Computed values

r2SCAN+U run on NaSr2CrF8 in P21/c finished: Cr NQCC (absolute value) = 4.51 MHz, frequency of the uppermost Cr NQR line = 2.55 MHz